Calculated properties

| formula | space group | system | method | remark | result |
|---|---|---|---|---|---|
| ZrSiO₄ in the amorphous state | - | reaction Zr-O + NH3 → Zr-NH2 + H-O of one molecule with one Zr-O bond, unreacted molecule beside one Zr–O bond (1.98 Å, chosen for a low saddle-point energy), Zr under attack 6-fold coordinated by O, leaving O 2-fold by Zr at 103° to the bond | r²SCAN+rVV10 | a learned potential made the glass; other bonds change too | attacked-Zr Bader charge 2.69 e; Bader charge q(O) of the leaving atom -1.18 e; Bader charge on the N atom of the molecule -1.31 e; QTAIM charge of the transferred H atom 0.48 e |
| the reaction Si3H8* → SiH3SiH2SiH2* + H* on Si-terminated NbSi2(10-12) precovered with 16.9 Nb per nm² | - | 1.53 nm² cell | harmonic transition-state theory on rev-vdW-DF2 | this method missed its lab check on clean surfaces' barriers; the surface itself rearranges; the layer rearranges into a lower form than its reference; an adsorbed state may be short-lived; the layer is metastable; no saddle, as the path falls straight to the products; may be too fast, as any rise to the separated fragments isn't counted; a reactant or product has no intact minimum; further bonds break past the saddle | log10 of the site-normalized backward rate constant in s⁻¹ at unit coverages, 300 °C -9.5 |
| dissociation of adsorbed HCOOH into adsorbed HCOO and H on CO-precovered Ru(0001) (5.9 CO per nm²) | - | cell cross-section 1.02 nm^2 | harmonic transition-state theory on RPBE//rev-vdW-DF2 | any barrier to entering the layer is left out | log10 of the probability of reaction per impinging gas molecule at 300 °C, provided the layer does not block it -7.9 |
| LaF₃(0001) surface | - | ligand transfer F* + Zn(CH3)2 → CH3* + ZnF(CH3), which hands CH3 to a top La atom (originally bonded to 9 F), 1.33 nm^2 surface supercell | r²SCAN+rVV10 | not checked against measurements | E_ads of the reactant prior to reaction (more negative = stronger binding) -0.77 eV; energy of the adsorbed products relative to the separated reactants, before desorption 0.88 eV |
| a Si vacancy with added 3 H near the interface of Si3N4 on Si(001) | - | 1.2 Å into the Si from interface 1 | hybrid DFT (HSE06) | one site in one model; includes a wider rearrangement of the stack; the carrier is trapped on other atoms nearby; not checked against measurements | energy of passivation with H₂ molecules as the source or sink of atoms (EF midway between the Si VBM and CBM, negative if exothermic) -1.44 eV |
| α-quartz silica | P3₂21, no. 154 | carbon–lithium defect pair (C_O–Liᵢ), net spin moment: 2 μB for charge +1, 1 μB for charge 0, metastable defect configuration for charge 0 | hybrid DFT (HSE06) | the pair isn't bound at some charges; such barriers missed their lab check, and real ones can be far lower | classical thermal barrier for electron capture from the 1D configuration-coordinate model, starting charge state +1 1.79 eV; non-radiative electron-capture barrier by Marcus theory, starting from charge state +1 1.73 eV; hole capture barrier Eb (classical, CCD, initial charge state q = 0) 1.02 eV; activation barrier for capture of a hole at charge 0, Marcus model 0.81 eV |
| 4H-silicon carbide | P6₃mc, no. 186 | silver-for-silicon substitution, 4H, Si(h) site, charge state -1, 2 unpaired electrons, free-carrier scattering neglected, defect concentration 1×10²⁰ cm⁻³, directionally averaged | r²SCAN + T-matrix and Boltzmann transport | this method missed its lab check on dopants that give free carriers; the defect's scattering is probably a little low; leaves out scattering by the defect's spin or reorientation; may not be converged in the phonon mesh; rough, as its electronic state depends on the k-points; the force constants are rough; sensitive to a small gap between the defect's levels | lattice thermal conductivity at room temperature with defect scattering from force-constant changes only 132 W/(m·K) |
| GaSb(110) surface without adsorbates | - | reaction GaCl3(g) → GaCl2* + Cl* (dissociative adsorption; GaCl2 goes to the Sb atom and Cl to the Ga atom) at two bonded surface atoms (bare Ga and bare Sb), periodic surface cell, 1.58 nm² | rev-vdW-DF2//r²SCAN+rVV10 | r2SCAN+rVV10 missed its lab check on barriers | activation barrier from the adsorbed state 0.78 eV; transition-state energy relative to the separated reactants -1.10 eV; backward reaction barrier 0.47 eV |
| protonolysis reaction TaF₅ + CH₃C(O)OH → Ta(CH₃C(O)O)F₄ + HF in the gas phase | - | - | CCSD(T)//ωB97X-D3(BJ) | the same calculation in ωB97M-V missed its lab check on transition metals' reaction enthalpies | heat of reaction ΔH at 298 K -26.9 kJ mol⁻¹ |
| amorphous phase of In-Ga-Zn-O with 1:2:1 cation stoichiometry | - | In atom (bonded to 5 O; to 6 O without the defect; 2.48 Å from the defect) at an O vacancy (charge +2; the missing O was bonded to 2 In, 1 Ga and 1 Zn; nearest metals In at 2.3 Å, In at 2.5 Å, Ga at 2.5 Å, Zn at 2.5 Å and In at 3.3 Å) | LAK on r²SCAN geometries | such values missed their lab check, which had only other elements; a learned potential made the glass | indium-115 quadrupolar coupling C_Q 341 MHz |
| ZrSi₂ (zirconium disilicide) | Cmcm, no. 63 | suspended (001)-oriented film, 0.73 nm in thickness,, number of atomic layers N = 4 | RPBE on rescaled r²SCAN geometries | this method missed its lab check on elements' work functions | electron work function 4.21 eV |
| zinc-blende gallium phosphide | F4̄3m, no. 216 | osmium-for-gallium substitution, charge 0, spin 1/2, about C3v symmetry, nucleus: P with 4 Ga at 2.36 Å, 5.88 Å from the atom with the most spin, mean of 3 alike | hybrid DFT (HSE06) | the isotropic part lacks core polarization | A_iso(³¹P) 43.0 MHz; ³¹P dipolar HFC A_dip (A∥ = A_iso + 2A_dip) 3.38 MHz |
| bare NiSi (010) substrate (Pnma axes, b < a, c) | - | C atom (bonded to 3 H and N; one of 2 alike) of intact adsorbed SiH3(NMe2), surface concentration Γ = 0.89 nm⁻² | r²SCAN ΔSCF on r²SCAN+rVV10 geometries | its lab check passed, but had no case like this; the thin slab distorts; the surface is metastable, as it has a lower form | C 1s core-level binding energy relative to EF (calibrated against one experimental peak) 286.02 eV |
| Si(100)-(2×1):H with one H per dimer atom | - | etch step (*Si)2(*SiH)Si• + CH2F2(g) → (*Si)2(*SiH)SiF + CH2F(g) (the dangling bond taking F from CH2F2), supercell cross-section 1.18 nm² | transition-state theory on r²SCAN+rVV10 | this method missed its lab check on barriers; semilocal DFT tends to lower or remove radicals' barriers | log₁₀ of the barrier-crossing rate (s⁻¹ per free site) from the gas phase at 25 °C and 1 Torr -10.3; log₁₀ of the barrier-crossing rate (s⁻¹ per free site) from the gas phase at 250 °C and 1 Torr -4.7; log₁₀ of the barrier-crossing rate (s⁻¹ per free site) from the gas phase at 600 °C and 1 Torr -1.4; log base 10 of the per-second reaction rate constant of the adsorbed species at 25 °C -2.9; log base 10 of the per-second reaction rate constant of the adsorbed species at 250 °C 3.7 |
| bare tetragonal W₂N(001), of the β-Mo₂N type | - | ordered monolayer of the amine C8H19N (R-NH2 → RNH2*, R = octyl), 3.64 molecules/nm², 2 per cell | optB88-vdW on rev-vdW-DF2 geometries | not checked against measurements; noisy by about 0.05 eV | bare-substrate work function 4.23 eV |
| HfO₂ (hafnia) | Pca2₁, no. 29 | nitrogen–nitrogen defect pair (N_O–N_O), charge +1, spin 1/2, on the O site with 3 Hf at a mean 2.10 Å and the O site with 3 Hf at a mean 2.10 Å, about C1 symmetry, nucleus: O with 4 Hf at 2.11 to 2.25 Å, 3.14 Å from the atom with the most spin | r²SCAN on HSE06 geometries | the electron may be partly the host's own; in a test radical the isotropic part was over 25% off the all-electron value | ¹⁷O isotropic hyperfine coupling constant -4.27 MHz; anisotropic part b of the ¹⁷O hyperfine interaction (A∥ = a_iso + 2b) -1.63 MHz |